Computed values

Task: estimate the rev-vdW-DF2 result for SrGe2P2 (space group R-3m, rhombohedral).
Answer: enthalpy of formation -0.47 eV per atom